Computed values

Q: What does r2SCAN give for cubic WRe (Fd-3m, No. 227)?
A: The density is 20.03 g/cm³, the energy above competing phases is 121 meV/atom, the cohesive energy is 7.64 eV/atom and the states at Fermi level is 0.66 per eV per atom.

Q: What does r2SCAN give for the (221) facet of Cr3Si-type Nb3Al?
A: The work function is 3.90 eV.

Q: What does r2SCAN give for orthorhombic CrAuAl2 (Pmn21, No. 31) (without spin polarization)?
A: The density is 8.73 g/cm³, the cohesive energy is 3.52 eV/atom and the states at Fermi level is 0.997 per eV per atom.

Task: estimate the diffusion Monte Carlo on cohesion (with LDA's fixed nodes) result for hexagonal CaTe (P63/mmc, No. 194).
Answer: cohesive energy by diffusion Monte Carlo 4.08 eV per atom
When CaTe (Fm-3m) is measured, the cohesive energy is 662 kJ/mol, or 3.43 eV per atom (heats of formation).

Task: estimate the r2SCAN+U result for Ni2InAlO5 (P-1).
Answer: calculated least direct gap 2.56 eV

Task: estimate the PBEsol result for LaMoN3 (C2/c).
Answer: calculated band gap 2.07 eV

Task: estimate the r2SCAN result for triclinic BaW2O7 (P-1, No. 2).
Answer: calculated least direct gap 2.67 eV

Q: What does r2SCAN give for the (121) facet of orthorhombic La2MgGeO6 (Fdd2, No. 43)?
A: The surface energy is 1.26 J/m².

Task: estimate the revTPSS result for TaNiB (Cmcm).
Answer: formation energy -0.67 eV per atom

Q: What does r2SCAN give for hexagonal Co3Ir (P63/mmc, No. 194)?
A: The energy given off on taking up solid S is 1.04 eV per S atom and the mass that the first step takes up as S is 26.1 %.

Q: What does r2SCAN+rVV10 give for UReO6 (P212121)?
A: The volume is 15.7 Å³ per atom.

Q: What does r2SCAN give for orthorhombic Li2B3O4N (Cmc21, No. 36)?
A: The formation energy is -2.24 eV per atom.

Task: estimate the r2SCAN+rVV10 result for tetragonal Y3RuSb4 (P4/nmm, No. 129).
Answer: magnetic moment 0.00 μB per atom

Task: estimate the r2SCAN result for orthorhombic VCrMn4Co6B6 (Pmm2, No. 25).
Answer: magnetic moment 1.08 μB per atom

Task: estimate the PBEsol+DMFT at 600 K with U = 6 eV and a fixed double counting, paramagnetic result for TcMn2B (Cmcm) (u: 6.0, double counting: fixed, bands: pbesol, kelvin: 600).
Answer: paramagnet's gap by DMFT 0.0 eV, mass enhancement by DMFT 2.62, electronic heat capacity coefficient γ by DMFT, per formula unit 33.4 mJ/(mol K²), paramagnet's largest lasting local moment along one axis by DMFT 1.22 μB and largest instantaneous local moment along one axis by DMFT 2.33 μB

Q: What does r2SCAN+U give for HoCrTeO6 (P-31c)?
A: The volume is 12.1 Å³ per atom.

Task: estimate the r2SCAN+U+rVV10 result for hexagonal V2WO7 (P63/mmc, No. 194).
Answer: formation energy -2.15 eV per atom

Task: estimate the r2SCAN result for wurtzite LiBr (P63mc).
Answer: magnetic moment 0.00 μB per atom

Task: estimate the r2SCAN result for cementite-type Co3C.
Answer: calculated band gap 0.00 eV

Task: estimate the r2SCAN+rVV10 result for the (011) facet of orthorhombic KNO (Imm2, No. 44) (remark: perhaps lowered by a distortion).
Answer: surface energy 0.19 J/m²

Task: estimate the optB86b-vdW result for rhombohedral Ga2GeTe3 (R3m, No. 160).
Answer: volume 30.2 Å³ per atom

Task: estimate the r2SCAN+rVV10 result for monoclinic In3NbS6 (Cm, No. 8).
Answer: formation energy -0.77 eV per atom

Q: What does r2SCAN+rVV10 give for the (0001) facet of rhombohedral CaTlInSb2 (R-3m, No. 166)?
A: The surface energy is 0.37 J/m².

Q: What does r2SCAN give for tetragonal TaV3Al12 (P42/mnm, No. 136)?
A: The shear modulus is 111.8 GPa and the Young's modulus is 263 GPa.

Q: What does r2SCAN give for orthorhombic NiZrN2 (Pnma, No. 62)?
A: The largest atomic moment is 1.30 μB and the magnetisation is 0.00 T.

Q: What does r2SCAN give for orthorhombic Sc3Au (Pnma, No. 62)?
A: The density is 6.26 g/cm³, the energy above competing phases is 31 meV/atom, the cohesive energy is 4.37 eV/atom and the states at Fermi level is 0.26 per eV per atom.

Q: What does r2SCAN+rVV10 give for trigonal FeAlSb (P3m1, No. 156)?
A: The formation energy is -0.03 eV per atom.

Q: What does r2SCAN+rVV10 give for triclinic In2TeSe5 (P1, No. 1)?
A: The formation energy is -0.40 eV per atom.

Task: estimate the r2SCAN+rVV10 result for orthorhombic NpPd2Sb (Cmcm, No. 63).
Answer: density 11.56 g/cm³, energy above competing phases 80 meV/atom, cohesive energy 4.85 eV/atom and states at Fermi level 0.50 per eV per atom

Task: estimate the r2SCAN+rVV10 result for ZnSnSiO5 (P21/c).
Answer: volume 12.3 Å³ per atom

Task: estimate the r2SCAN result for tetragonal Ba3BiSnO4 (P4mm, No. 99).
Answer: density 6.86 g/cm³, energy above competing phases 68 meV/atom, cohesive energy 4.78 eV/atom and states at Fermi level 0.15 per eV per atom

Task: estimate the r2SCAN+rVV10 result for rhombohedral CrH3 (R-3c, No. 167).
Answer: volume 7.7 Å³ per atom